First-principles data

Crystal & Case & Functional & Density of states within about 0.2 eV of the Fermi energy [states/eV per atom] \\
\hline
metallic rhodium & (001) facet, film 17.0 angstroms in thickness & optB88-vdW & 1.408 \\